formula	symmetry	functional	volume [Å³ per atom]
La6BiO12	R-3	r2SCAN	16.6
Ba7PbLa16Cu4Pt4O40	P1	r2SCAN+U	15.5